First-principles data

- TaVO5 in P4/nmm, No. 129, Sn at the vanadium position, 1/4 substitution: r²SCAN M_tot per cell 0.999 μB, maximum spin magnetic moment on a single atom 0.082 μB
- hexagonal InGaO3 in P6_3/mmc, No. 194, Hg at the In position, 1/8 substitution: GGA-PBEsol M_tot per cell 1 μB, maximum spin magnetic moment on a single atom 0.204 μB
- Ga3Al4P6As in R3m, No. 160, neutral Al monovacancy (site 4 of 4), 42 atoms/cell: WC (remark: doubtful: the moment doesn't fit the electron count, so bands are partly filled on this k-mesh) M_tot per cell 1.344 μB, maximum spin magnetic moment on a single atom 0.197 μB
- CdGeTeO6 in P312, No. 149, N at the O position, 1/18 substitution: SCAN+rVV10 M_tot per cell 1 μB, maximum spin magnetic moment on a single atom 0.632 μB
- Sc2InN3 in P2/m, Hg substituting for In, 1 in 4: optB88-vdW M_tot per cell 0.969 μB, maximum spin magnetic moment on a single atom 0.130 μB
- HfGeO4 in C2/c, Ta substituting for Hf, 1 in 4: DFT-LDA M_tot per cell 1 μB, maximum spin magnetic moment on a single atom 0.672 μB
- chalcopyrite CuGaS2 in I-42d, Bi substituting for S, 1 in 16: GGA-PBEsol (remark: doubtful) M_tot per cell 0.103 μB, maximum spin magnetic moment on a single atom 0.019 μB
- LuAlO3 in Imma, No. 74, neutral Lu monovacancy, 40 atoms/cell: r2SCAN+rVV10 M_tot per cell 3 μB, maximum spin magnetic moment on a single atom 0.704 μB
- Sr2Zn2P3 in P-1, No. 2, Pb at the P position (4-fold site), 1/12 substitution: r2SCAN+rVV10 (remark: doubtful) M_tot per cell 0.222 μB, maximum spin magnetic moment on a single atom 0.035 μB
- MgCd2ZnTe4 in Pmm2, No. 25, neutral Mg monovacancy, 32 atoms/cell: GAM (remark: doubtful: the moment doesn't fit the electron count, so bands are partly filled on this k-mesh) M_tot per cell 0.878 μB, maximum spin magnetic moment on a single atom 0.083 μB
- HgZn2S2Te in P3m1, No. 156, P at the Te position (next to 4 Zn), 1/8 substitution: PBEsol0 (remark: doubtful) M_tot per cell 0.000 μB, maximum spin magnetic moment on a single atom 0.093 μB
- RhBO3 in R-3c, Pt substituting for Rh, 1 in 8: mTASK M_tot per cell 1 μB, maximum spin magnetic moment on a single atom 0.500 μB
- CsC2N5 in C2/c, Al substituting for C (2-fold site), 1 in 8: r²SCAN M_tot per cell 1 μB, maximum spin magnetic moment on a single atom 0.653 μB
- cotunnite HfO2 in Pnma, No. 62, Lu at the Hf position, 1/8 substitution: DD-RSH-CAM M_tot per cell 1 μB
- HfV2WO10 in P4, Ti substituting for V, 1 in 4: vdW-DF-C09 (remark: doubtful: the run may have ended in a false, metastable or unconverged electronic or spin state) M_tot per cell 0.180 μB, maximum spin magnetic moment on a single atom 0.049 μB
- ZnMn2SnO6 in R3, Se substituting for O (3-fold site), 1 in 24: optB88-vdW+U M_tot per cell 32 μB, maximum spin magnetic moment on a single atom 4.160 μB
- ordered Sc0.5In0.5N in P3m1, No. 156, Ca at the Sc position (site 2 of 2), 1/8 substitution: AM05 (remark: doubtful: the moment doesn't fit the electron count, so bands are partly filled on this k-mesh) M_tot per cell 0.871 μB, maximum spin magnetic moment on a single atom 0.134 μB
- Na2SrPbCl6 in R3, No. 146, neutral H interstitial, 40 atoms/cell: DFT-LDA M_tot per cell 1 μB, maximum spin magnetic moment on a single atom 0.485 μB
- Li4CuNBr2 in Immm, No. 71, Te at the Br position, 1/10 substitution: WC M_tot per cell 0.999 μB, maximum spin magnetic moment on a single atom 0.104 μB
- Cs2InCl5 in P4/mmm, No. 123, Se at the Cl position (6-fold site), 1/20 substitution: GGA-PBEsol M_tot per cell 1 μB, maximum spin magnetic moment on a single atom 0.567 μB
- KC2N2I in C2/m, No. 12, neutral K monovacancy, 24 atoms/cell: r²SCAN M_tot per cell 1 μB, maximum spin magnetic moment on a single atom 0.123 μB
- Mg3Zn4S2Se5 in R3m, No. 160, neutral Zn monovacancy (site 1 of 4), 42 atoms/cell: SOGGA11 (remark: doubtful) M_tot per cell 0.230 μB, maximum spin magnetic moment on a single atom 0.046 μB
- PtSeTe in P3m1, No. 156, Fe at the Pt position (site 2 of 4), with 25% iron: HSE M_tot per cell 4.63 μB, maximum spin magnetic moment on a single atom 3.832 μB
- Ag2MnGeS4 in I-4, P substituting for S, 1 in 16: GGA-PBEsol M_tot per cell 1 μB, maximum spin magnetic moment on a single atom 3.973 μB